Crystal  Case  Functional  Remark  Activation energy from the adsorbed state [eV]  Apparent activation energy relative to the separated reactants [eV]
a-SiO2 surface terminated by 4.1 Si-CH3 nm⁻²  reaction MoCl5 → MoCl4(CH3)* + Cl* (in which the surface's Si-C bond parts, with what it took from the surface in brackets), 1.45 nm² cell  optB88-vdW//r²SCAN+rVV10  r2SCAN+rVV10 missed its lab check on barriers; may include the release of crowding strain; one patch of a glass that a learned potential made; the slab may have a lower form  2.21  1.50
2×1-reconstructed Si(100) with both atoms of each dimer terminated by one H apiece  reaction Si-H* + B2H6 → Si-B2H5* + H2, 1.18 nm² cell  rev-vdW-DF2//r²SCAN+rVV10  r2SCAN+rVV10 missed its lab check on barriers; a lower path may exist; other bonds change too  1.41  1.21